1. monoclinic HfO2 in P21/c, S on O's site, charge +3, spin 1/2, on the O site with 3 Hf at a mean 2.08 Å, about C1 symmetry, nucleus: Hf with 6 O at 2.01 to 2.29 Å and 1 S at 2.49 Å, 2.49 Å from the atom with the most spin: DD-PBE0 on HSE06 geometries (remark: this charge is never the stable one) Voronoi spin population of the atom -0.001 electrons
2. 4H-SiC, nearest-neighbor F_C–V_Si pair, 4H polytype, charge -2, spin 1/2, on the hexagonal site of Si and the quasi-cubic site of C, about C1 symmetry, nucleus: Si with 4 C at 1.83 to 1.91 Å, 1.83 Å from the atom with the most spin: HSE06 Voronoi spin population of the atom 0.007 electrons, atomic s spin population ρs (PAW sphere) -0.004 electrons, integrated p spin density inside the atomic PAW sphere -0.008 electrons, d-orbital spin population in the atom's PAW sphere 0.010 electrons
3. diamond cubic Si in Fd-3m, Ga on Si's site next to Ga on Si's site, charge -1, spin 1/2, about D3d symmetry, nucleus: Si with 4 Si at 2.35 to 2.36 Å, 7.61 Å from the atom with the most spin, mean of 6 alike: HSE06 Voronoi spin population of the atom 0.006 electrons, integrated p spin density inside the atomic PAW sphere 0.003 electrons
4. alpha-quartz SiO2 in P3221, F on O's site next to Ge on Si's site, charge 0, spin 1/2, about C1 symmetry, nucleus: Si with 4 O at 1.61 to 1.62 Å, 2.98 Å from the atom with the most spin: r2SCAN on HSE06 geometries Voronoi spin population of the atom 0.002 electrons
5. β-Si3N4, nearest-neighbor O_N–O_i pair, charge 0, spin 1/2, on the N site with 3 Si at a mean 1.73 Å, about Cs symmetry, nucleus: Si with 1 O at 1.64 Å and 3 N at 1.71 to 1.73 Å, part of the defect, 1.64 Å from the atom with the most spin: PBEsol on HSE06 geometries Voronoi spin population of the atom -0.006 electrons
6. hexagonal La2O3 in P-3m1, point defect F_O, charge 0, spin 1/2, on the O site with 6 La at a mean 2.73 Å, about C3v symmetry, nucleus: La with 6 O at 2.33 to 2.79 Å and 1 F at 2.79 Å, 3.73 Å from the atom with the most spin, mean of 3 alike: PBEsol on HSE06 geometries (remark: this charge is never the stable one; the defect's images may have set the spin's place) Voronoi spin population of the atom 0.053 electrons